Calculated properties

r2SCAN run on substitutional P at the SiO₂/Si(111) interface, Si site, graded interface model, impurity sheet density 0.65×10¹⁴ cm⁻² (remark: a nearly equal site gives another shift; includes band bending; an idealized interface; this method failed its lab check) finished: potential step from the dopant (rise of SiO2's bands against Si's) = -0.49 eV
r2SCAN run on CaF₂/Si(111) heterojunction with P replacing an interfacial Si atom, impurity sheet density 1.95×10¹⁴ cm⁻² (remark: includes band bending; an idealized interface; this method failed its lab check) finished: potential step from the dopant (rise of CaF2's bands against Si's) = -0.31 eV
HSE06 run on Ga in place of Si at the interface of CaF2 on Si(111), 1.95×10¹⁴ per cm² (remark: a nearly equal site gives another shift; includes band bending; this method puts another site lower; an idealized interface; this method failed its lab check) finished: potential step from the dopant (rise of CaF2's bands against Si's) = 0.44 eV
HSE06 run on antimony substituted for germanium or silicon at the interface between SiO₂ and the Si₀.₅Ge₀.₅(001) substrate, impurity sheet density 1.62×10¹⁴ cm⁻² (remark: a nearly equal site gives another shift; includes band bending; an idealized interface; this method failed its lab check) finished: potential step from the dopant (rise of SiO2's bands against Si0.5Ge0.5's) = -0.50 eV